Computed values

When a Zn atom (neighbours O at 1.96, 1.97, 1.97 and 2.08 Å; H at 1.73 Å; nearest metal Zn at 2.79 Å; 1.73 Å from the defect) at interstitial H (charge 0; as H on metal; nearest metals Zn at 1.7 Å, Zn at 1.8 Å, In at 2.4 Å, Zn at 2.5 Å and In at 3.2 Å) in InGaZnO4 in the amorphous phase is calculated with r2SCAN (remark: a learned potential made the glass; this form is never the stable one in HSE06), the integrated s spin density within the atom's PAW sphere is -0.008 electrons, the p component of the local spin magnetization in the PAW sphere is 0.000 electrons and the d-orbital spin population in the atom's PAW sphere is 0.064 electrons.